MgZnSe2 in P-4m2, interstitial Cr, an ordered alloy
functional: r2SCAN+rVV10 with HSE06 band edges
remark: a lower state may be missing; a further charge may be stable
lowest thermodynamically stable charge state: 0.00 e

Sc solute at the bcc Mo Σ13 (431)[-111] STGB, substitutional solute on the Mo site, 0.99 atoms nm⁻²
functional: PBEsol + Landauer transport
remark: the same calculation in r2SCAN missed its lab check on pure metals' clean boundaries; may not be converged
solute-induced increase in specific grain boundary resistance: 0.023 fΩ m²
areal resistance: 0.794 fΩ m²
R̄: 49.4 %
ballistic Landauer conductance per unit area: 0.6216 ×10¹⁵ S/m²

amorphous indium gallium oxide with an atomic In:Ga ratio of 1:2, Ga atom (bonded to 5 O at 1.82 to 2.31 Å), defect-free quenched configuration #3
functional: r2SCAN with semicore states
remark: such values missed their lab check; a learned potential made the glass
⁷¹Ga quadrupole coupling C_Q (eQV_zz/h): -30.5 MHz

atomic Si on the Ru(10-11) surface, 1.5 Si atoms/nm², most stable site
functional: rev-vdW-DF2
wavenumber ν̃ of the lowest of three localised silicon vibrations in a static lattice: 262 cm-1
middle of three vibrational eigenfrequencies with only the Si atom free to move: 272 cm-1
Si vibrational frequency (highest of three modes, frozen lattice): 292 cm-1

bare, unpassivated (101) surface of the anatase polymorph of TiO2, W atom (bonded to 6 C) of intact adsorbed W(CO)6, adsorbate coverage of 0.86 per nm²
functional: HSE06 ΔSCF on r2SCAN+rVV10 geometries
remark: its lab check passed, but had no case like this; its calibration, in a metal, may not carry over; less sure for a transition metal in a compound
EB(W 4f7/2) (adsorbate-free surface E_vac = 0, calibrated to one experimental line): 37.63 eV

solid Mo(C9H14N2)(CO)5 (C9H14N2 has SMILES C=CCN1[C-]=[N+](CC=C)CC1), molecular solid in P21/c, primitive cell of 4 formula units, assumed to pack like the corresponding tungsten compound
functional: r2SCAN+rVV10//rev-vdW-DF2
remark: the same calculation in rev-vdW-DF2 missed its lab check on differences between like compounds; melting and decomposition are ignored
log10 of the vapor pressure in Pa at 25 °C: -4.4
log10 of the vapor pressure in Pa at 50 °C: -2.6
log10 of the vapor pressure in Pa at 100 °C: 0.3
log10 of the vapor pressure in Pa at 150 °C: 2.5
sublimation temperature T_sub at a vapour pressure of 1 mmHg: 414 K

bare iridium (111) substrate, band of the antisymmetric Ga-C stretch of CH3 bonded to Ga (one mode per cell) at the reacting site after the step GaMe3 → GaMe2* + Me*, cell area 1.0 nm²
functional: r2SCAN+rVV10
remark: the product may have lower forms
d_avg of the bonds involved in the stretching mode: 1.991 Å
axial component of the bond's Cartesian interatomic force constant: 8.8 eV/Å²

ordered Hf0.5Zr0.5O2 in Pc, scandium-vacancy pair (ScHf–VO), O site, 2 Hf + 1 Zr neighbours at a mean 2.11 Å, net moment 1 μB at charge -2 and 0 μB at charge -3, metastable form at charge -2
functional: DD-r2SCAN
remark: the pair isn't bound at some charges; such barriers missed their lab check, and real ones can be far lower
electron capture barrier Eb (classical, CCD, initial charge state q = -2): 0.01 eV
nonradiative electron capture barrier in the Marcus approximation, charge state -2 before capture: 0.01 eV

SiH3Cl on Si-terminated C54 TiSi2(111) with 8.8 preadsorbed Br atoms per nm², surface cell area 1.36 nm²
functional: rev-vdW-DF2
remark: this method missed its lab check on clean surfaces; the surface itself rearranges; the layer rearranges into a lower form than its reference; a pose with a barely broken bond is lower; an adsorbed state may be short-lived; the search may have missed a lower arrangement of the layer; may include a further rebuilding of the surface; the layer is metastable
adsorption energy relative to that on the clean surface (positive = destabilized): -0.03 eV

bare Co(0001) slab, surface Co atom (bonded to 9 Co, and to 2 N of the adsorbate; level with the adsorbate-free surface's top heavy atom) beside intact adsorbed N2O, adsorbate coverage of 1.19 per nm²
functional: r2SCAN ΔSCF on r2SCAN+rVV10 geometries
remark: its calibration, in a metal, may not carry over; at best metastable, as a reacted form is lower; about the mean of a spin-split line
Co 2p3/2 binding energy (referenced to the Fermi level, calibrated to one measured line): 778.26 eV

Ni(CH2CHCH2)2* scission to Ni(CH2CHCH2)(CH2CCH2)* + H* over Ni-terminated δ-phase Ni2Si (100) (lattice axes b < a < c) carrying 2.9 preadsorbed N(CH3)2 per nm², surface cell area 1.05 nm²
functional: harmonic transition-state theory on optB88-vdW//rev-vdW-DF2
remark: the same calculation in rev-vdW-DF2 missed its lab check on clean surfaces' barriers; the layer rearranges into a higher form than its reference, and a lower one may exist; may be too fast, as any rise to the separated fragments isn't counted
log10 γ (reaction probability per gas-phase collision with the surface, no blocking by the layer, 300 °C): -1.4

monoclinic HfO2 in P21/c, nitrogen-nitrogen pair (NO–NO), first O site 4-coordinate by Hf, mean 2.20 Å, second O site 4-coordinate by Hf, mean 2.20 Å, spin-only moments 1 μB (charge -1) and 0 μB (charge -2), charge -2 in a higher-lying local minimum
functional: HSE06 hybrid DFT
remark: one charge is never the lowest (negative U); the pair isn't bound at some charges; the host also self-traps holes; from an extrapolated curve; such barriers missed their lab check, and real ones can be far lower
classical h⁺ capture barrier (CCD curve crossing, q_initial = -2): 0.39 eV

MgZn7Se8 in F-43m, Sb on Mg's site, an ordered alloy
functional: r2SCAN with HSE06 band edges
most positive stable charge state: 2 e
lowest thermodynamically stable charge state: 0.00 e

amorphous indium zinc oxide with an atomic In:Zn ratio of 1:5, Zn atom (bonded to 4 O; 2.82 Å from the defect) at an O vacancy with one H 2.3 Å away (charge -1; as H on metal; the missing O was bonded to 1 In and 4 Zn; the metals nearest to the vacant site are Zn at 1.5 Å, Zn at 1.7 Å, Zn at 2.0 Å, Zn at 2.4 Å and In at 2.4 Å)
functional: r2SCAN meta-GGA
remark: not checked against measurements; a learned potential made the glass; it may ionize in a larger cell; metals trap two of the electrons, and in HSE06 such forms are almost never as stable as charge +1; without the cell's charged background, about 0.2 eV higher per unit of positive charge; with the core hole its sign may differ
Zn 1s BE shift (initial state only) vs. mean Zn BE of the defect-free film: -0.12 eV
change in the atom's initial-state Zn 1s binding energy on introducing the defect: -0.14 eV

Sb_2 cluster on α-cristobalite SiO2(101) (2.4 OSiMe3/nm², 2.4 OH/nm²), lowest-energy geometry found, no chemical reaction with the support
functional: rev-vdW-DF2
remark: the same calculation in r2SCAN+rVV10 missed its lab check; may include a change of the surface itself; an atom lies within the surface
per-atom atomization energy of the supported cluster, to free atoms and the bare surface: 1.80 eV

WH2(O)Cl2 + H2 → WH3(O)Cl + HCl (gas-phase protonolysis)
functional: ωB97X-D3(BJ)
W–H internuclear separation for the new bond in the first-listed product: 1.69 Å
Mayer's bond order for the new tungsten-hydrogen bond in the first-listed product: 0.95
partial atomic charge (Hirshfeld) on W in product 1: 0.56 e
newly formed H–Cl bond distance in product 2: 1.28 Å
Mayer's bond order for the new hydrogen-chlorine bond in the second-listed product: 0.99

third intermediate in the aqueous cleavage of the Si-Si bond of SiF3-Si(SiH3)(GeH3)2 (a cluster model of SiGe) by OH⁻, 3 further explicit waters, etchant at 1 mol/L, associative path; at this point: with the bond broken and a new group on the center
functional: ωB97M-V/SMD//B3LYP-D4
IAO charge on the central Si atom: 2.07 e
IAO charge on the leaving Si: -0.42 e
WBI(Si–O, new bond): 1.01

gaseous SePh2⁺, doublet, cation of: diphenylselenium
functional: ωB97X-D3(BJ)
Se–C distance (center to ligand): 1.861 Å
θ(C–Se–C): 104 °

tetragonal (P42/nmc) ZrO2:Sc,H with Sc at a cation-site fraction of 3.12% and H at an anion-site fraction of 1.56%, zero external stress, random alloy modelled by one Zr31ScO63H SQS
functional: r2SCAN+rVV10
remark: this method missed its lab check
relative energy (polar Pca2_1 phase = 0): 27.0 meV per formula unit

a shorted capacitor of wurtzite Al0.86B0.14N (0001) between MoSi2(110) electrodes, 8 cation planes thick, ordered alloy with zigzag chains of the rarer cation, tetragonal MoSi2 strained to fit the film, abrupt single-domain model
functional: PBEsol on r2SCAN+rVV10 geometries
remark: the same calculation in r2SCAN+rVV10 missed its lab check; an electrode reconstructed; includes any change in the interface's bonding
ΔφBn on switching P from pointing toward the electrode to pointing away from it: 0.32 eV

adlayer of RuCp on Al/Ru-terminated RuAl(110), surface cell area 1.01 nm²
functional: rev-vdW-DF2
remark: not checked against measurements; a forced packing, past saturation
mean formation energy per adsorbate at 4.9 per nm², against Ru(s), CH4(g) and H2(g): 6.05 eV

diamond-cubic Ge, tin-lithium pair (Sn_Ge–Li_i), at the measured lattice, charge +1, C2v symmetry, local vibrational mode: the highest of 3
functional: r2SCAN meta-GGA
mode kinetic energy fraction on the defect Li: 0.84
greater of the fractional contributions to the mode kinetic energy from the 2 Ge neighbours 2.53 Å away from the Li of the defect: 0.05
mode KE fraction on one Ge (2.56 Å from defect Li): 0.03
fraction of the mode's kinetic energy on a Ge atom 2.53 Å from the defect's Li atom (smaller fraction of 2 such atoms): 0.03
angle between ⟨100⟩ and the displacement of the defect Li atom: 7 °

clean Si(001)-(2×1) surface, band of the rock of SiH3 bonded to Si (one mode per cell) at the reacting site after the step Si2H6(g) → Si2H5* + H* (at the two atoms of one dimer (bare Si and bare C)), cell area 2.4 nm²
functional: DFT (PBEsol)
remark: the product may have lower forms
harmonic wavenumber: 455 cm-1

bare TiO2-terminated tetragonal SrTiO3(001) after adsorption of 2.5 HCl per nm², 1.21 nm² surface cell
functional: r2SCAN+rVV10
number of back bonds broken in the simulation cell: 0

reaction SiH3-OH + F⁻ (Si–O cleavage, aq), 3 additional explicit water molecules, 1 M etchant, associative mechanism
functional: ωB97M-V/SMD//B3LYP-D4
remark: this method missed its lab check
Gibbs free energy of the product complex relative to the separated reactants at 25 °C: 82.6 kJ/mol

β-Si3N4(0001) terminated with 6.0 NH2 and 6.0 NH groups per nm², reaction N-SiCl3* + NH2 → N-SiCl2(NH2)* + Cl (ligand's substitution by a radical; following N-H* + SiCl4 → N-SiCl3* + HCl; the grafted Si is bonded to one NH of the surface), 1.50 nm² surface cell
functional: r2SCAN+rVV10
remark: not checked against measurements; the surface has already gained unpaired spins
adsorption energy before reaction (negative if bound): -0.91 eV

amorphous In-Ga-Zn-O (In:Ga:Zn = 5:1:6), In atom (bonded to 5 O; 3.44 Å from the defect) at an O vacancy with one H 2.1 Å away (charge -1; as H on metal; the missing O was bonded to 2 In and 2 Zn; the metals nearest to the vacant site are In at 1.4 Å, Zn at 2.2 Å, Zn at 2.6 Å, Zn at 2.7 Å and In at 2.7 Å)
functional: r2SCAN meta-GGA
remark: not checked against measurements; a learned potential made the glass; the structure isn't a minimum in HSE06; it may ionize in a larger cell; metals trap two of the electrons, and in HSE06 such forms are almost never as stable as charge +1; without the cell's charged background, about 0.2 eV higher per unit of positive charge; with the core hole its sign may differ
In 1s BE shift (initial state only) vs. mean In BE of the defect-free film: 0.02 eV
change in the atom's initial-state In 1s binding energy on introducing the defect: 0.13 eV

amorphous In-Ga-Zn-O (In:Ga:Zn = 4:1:1), O atom (bonded to 3 In; 3.54 Å from the defect) at an O vacancy holding two H (charge 0; as two H on metals; the missing O was bonded to 4 In; nearest metals In at 2.1 Å, In at 2.2 Å, In at 2.3 Å, In at 2.4 Å and Ga at 3.2 Å)
functional: r2SCAN meta-GGA
remark: not checked against measurements; a learned potential made the glass; with the core hole its sign may differ
O 1s BE shift (initial state only) vs. mean O BE of the defect-free film: -0.25 eV
change in the atom's initial-state O 1s binding energy on introducing the defect: 0.04 eV

aqueous [TeO2F2(OH)2]²⁻ + 2 H⁺ + 2 e⁻ → [TeO2F2]²⁻ + 2 H2O
functional: r2SCAN-D4/SMD//B3LYP-D4 with 12 explicit outer waters
remark: the method's mean absolute error on like measurements is 0.30 V
standard reduction potential vs. SHE: 0.97 V

TiAl in P4/mmm, Cl_i diffusion, parallel to [001], where diffusion is fastest, HCl and H2 partial pressures of 1 bar each, dilute-solution approximation, ignoring compound formation
functional: r2SCAN + harmonic transition-state theory
remark: not checked against measurements; run without spin, though r2SCAN would give the crystal moments
base-10 logarithm of the permeability in atoms per meter per second at 100 °C: -46.7
base-10 logarithm of the permeability in atoms per meter per second at 400 °C: -18.0
base-10 logarithm of the permeability in atoms per meter per second at 800 °C: -4.6

gaseous Cu(nacnac)(C2H4)⁺, doublet, cation of: (N,N'-dimethyl-2,4-pentanediiminato)(ethylene)copper
functional: ωB97X-D3(BJ)
ZPE correction: 6.764 eV

amorphous indium gallium oxide with an atomic In:Ga ratio of 1:5, mean spectrum of 8 random O atoms, pristine structure from quench run 4, 1 eV line broadening, absolute energy scale set by the measured peak of ZnO
functional: r2SCAN with a full core hole
remark: not checked against measurements; a learned potential made the glass
σ_peak (O K-edge absorption, 1st of 2 peaks): 1.16 Mb
O K-edge absorption cross section at the 2nd of 2 peaks: 0.78 Mb